Calculated properties

r2SCAN gives Ga$_2$Al$_6$P$_6$BiSb (space group No. 8) (under 1.5 GPa pressure) (remark: doubtful: the average over energy may be far from the value at the Fermi level itself, and can even change the other way) a N(E) within ~0.4 eV of E$_F$ of 0.076 states/eV per atom. LDA+SOC predicts that Sc$_3$Hf$_2$NbIr$_6$ (space group No. 65) has a N(E) within ~0.4 eV of E$_F$ of 0.636 states/eV per atom. PBEsol predicts that MgCdSc3Ag (space group I4/mmm) (+1% biaxial strain in the (110) plane) has a N(E) within ~0.4 eV of E$_F$ of 1.027 states/eV per atom, a total energy per atom referenced to zero strain of 1.279 meV/atom and an avg. in-plane stress (+ = tension) of 0.943 GPa. PBEsol gives Pd2Ge2TeSe (space group P21) a N(E) within ~0.4 eV of E$_F$ of 0.287 states/eV per atom. PBEsol gives Ga$_6$AlAsSb$_6$ (space group No. 160) (under 4 GPa pressure) a N(E) within ~0.4 eV of E$_F$ of 0.048 states/eV per atom. PBEsol gives Zr$_4$V$_5$ (space group No. 139) (↑↓↑↓ spin stacking of (001) planes) a N(E) within ~0.4 eV of E$_F$ of 1.531 states/eV per atom and an energy relative to the ferromagnetically initialized configuration of -0.16 meV per V atom. r2SCAN+SOC gives W$_6$CoPtNi$_4$ (space group No. 38) a N(E) within ~0.4 eV of E$_F$ of 0.746 states/eV per atom. r2SCAN predicts that triiron boride (space group No. 62) (+1.5% strain along the [001] axis, no transverse cell relaxation) has a N(E) within ~0.4 eV of E$_F$ of 0.566 states/eV per atom, a DOS spin polarization near E$_F$ of -47.16 % and a largest single-site spin moment (m$_{max}$) of 2.588 Bohr magnetons. r2SCAN predicts that Ta$_2$Nb$_2$SiC$_2$ (space group No. 160) (21% unlike-species pairs, R3m ordering) has a N(E) within ~0.4 eV of E$_F$ of 0.561 states/eV per atom and a ΔE relative to the R3m ordered structure (43% unlike pairs) of -20.17 meV/atom. PBEsol gives ordered Pd$_5$Se$_{0.5}$S$_{3.5}$ (space group No. 1) (uniaxially strained by +2% along [010]) a N(E) within ~0.4 eV of E$_F$ of 0.429 states/eV per atom, a total energy per atom referenced to zero strain of 1.815 meV/atom and an axial stress under uniaxial loading (tensile positive) of 1.770 GPa. r2SCAN predicts that Y$_3$TaCo$_8$ (space group No. 160) has a N(E) within ~0.4 eV of E$_F$ of 0.840 states/eV per atom, a DOS spin polarization near E$_F$ of -34.66 % and a largest single-site spin moment (m$_{max}$) of 1.355 Bohr magnetons. optB88-vdW predicts that Zr5NbC5 (space group C2/m) has a N(E) within ~0.4 eV of E$_F$ of 0.343 states/eV per atom. HSE06 gives PdPt$_3$Si$_4$ (space group No. 2) (-4.5% strain along the [100] axis, no transverse cell relaxation) a N(E) within ~0.4 eV of E$_F$ of 0.189 states/eV per atom, a total energy per atom referenced to zero strain of 31.32 meV/atom and an axial stress under uniaxial loading (tensile positive) of -15.92 GPa. LDA predicts that In$_5$GaN$_3$As$_3$ (space group No. 156) (under 20 GPa pressure) has a N(E) within ~0.4 eV of E$_F$ of 0.265 states/eV per atom. In the lab, unstrained FeNi3 (Pm-3m) shows an ordered moment of 3 μB (for Fe, ordered alloy, approximate value, neutron scattering). In the lab, unstrained FeNi3 (Pm-3m) shows a magnetic anisotropy constant of -0.0025 MJ/m³ (K1, atomically ordered). PBEsol gives FeNi$_3$ (space group No. 123) (lattice parameters set to FePt$_3$ values) a N(E) within ~0.4 eV of E$_F$ of 1.676 states/eV per atom, a DOS spin polarization near E$_F$ of -15.08 %, a largest single-site spin moment (m$_{max}$) of 3.283 Bohr magnetons, a magneto-crystalline anisotropy energy per atom (positive values indicate an easy axis) of 0.020 meV/atom, a magnetocrystalline anisotropy energy per unit volume (positive values favor an easy axis) of 0.225 MJ/m³ and a m$_L$ (most magnetic element) of 0.083 Bohr magnetons. HISS gives VCo$_3$ (space group No. 194) ((0001) plane strained biaxially by +3%, remaining dimensions unchanged) a N(E) within ~0.4 eV of E$_F$ of 0.289 states/eV per atom. r2SCAN predicts that ordered In$_{4.5}$Ga$_{0.5}$Pb (space group No. 123) ((010) biaxial strain, ε = +0.5%) has a N(E) within ~0.4 eV of E$_F$ of 0.465 states/eV per atom. SCAN predicts that Co$_2$AgS$_4$ (space group No. 227) has a N(E) within ~0.4 eV of E$_F$ of 0.436 states/eV per atom. PBEsol predicts that TiRu$_4$Al$_3$ (space group No. 123) (remark: doubtful: it relaxed to a cell whose proportions differ from the given one's by over 8%) has a N(E) within ~0.4 eV of E$_F$ of 0.720 states/eV per atom and an energy relative to the I4/mmm ordering of 3.967 meV/atom. LDA predicts that 4Hc-tantalum diselenide ((0001) biaxial strain, ε = +0.5%) has a N(E) within ~0.4 eV of E$_F$ of 0.687 states/eV per atom. r2SCAN predicts that Fe$_3$Ir$_2$PdNi$_6$ (space group No. 25) has a N(E) within ~0.4 eV of E$_F$ of 0.689 states/eV per atom, a DOS spin polarization near E$_F$ of -28.85 % and a largest single-site spin moment (m$_{max}$) of 3.212 Bohr magnetons. WC predicts that Sc$_2$Co$_3$Al (space group No. 194) has a N(E) within ~0.4 eV of E$_F$ of 1.208 states/eV per atom. PBEsol predicts that Ag$_3$TeF$_8$ (space group No. 21) has a N(E) within ~0.4 eV of E$_F$ of 0.456 states/eV per atom. PBEsol predicts that YAl$_5$As$_5$Se (space group No. 1) has a N(E) within ~0.4 eV of E$_F$ of 0.190 states/eV per atom. SG4 gives Nb2WReS8 (space group Pm) a N(E) within ~0.4 eV of E$_F$ of 0.275 states/eV per atom. optB88-vdW predicts that IrAlO$_4$ (space group No. 109) (+2% strain along the [110] axis, no transverse cell relaxation) has a N(E) within ~0.4 eV of E$_F$ of 0.342 states/eV per atom. LDA gives InSnBi (space group No. 215) (remark: doubtful) a N(E) within ~0.4 eV of E$_F$ of 0.571 states/eV per atom. HSE12s+SOC predicts that ordered MoReS$_{3.5}$Se$_{0.5}$ (space group No. 156) (under 1 GPa pressure) has a N(E) within ~0.4 eV of E$_F$ of 0.307 states/eV per atom. PBEsol predicts that CsErCdTe$_3$ (space group No. 63) (uniaxially strained by -0.75% along [001]) has a N(E) within ~0.4 eV of E$_F$ of 0.852 states/eV per atom, a DOS spin polarization near E$_F$ of -74.38 %, a largest single-site spin moment (m$_{max}$) of 2.620 Bohr magnetons, a total energy per atom referenced to zero strain of 0.280 meV/atom and an axial stress under uniaxial loading (tensile positive) of -0.365 GPa. PBEsol predicts that Ag$_3$GeS$_4$ (space group No. 31) (uniaxially strained by -1% along [001]) has a N(E) within ~0.4 eV of E$_F$ of 0.565 states/eV per atom, a total energy per atom referenced to zero strain of 0.483 meV/atom and an axial stress under uniaxial loading (tensile positive) of -0.681 GPa. HSE06 gives Nb$_2$MnPt$_9$ (space group No. 123) a N(E) within ~0.4 eV of E$_F$ of 0.300 states/eV per atom, a DOS spin polarization near E$_F$ of 1.98 % and a largest single-site spin moment (m$_{max}$) of 4.489 Bohr magnetons. optPBE-vdW predicts that Fe4CoNi15 (space group P4/mmm) has a N(E) within ~0.4 eV of E$_F$ of 1.020 states/eV per atom, a DOS spin polarization near E$_F$ of -65.25 % and a largest single-site spin moment (m$_{max}$) of 2.804 Bohr magnetons.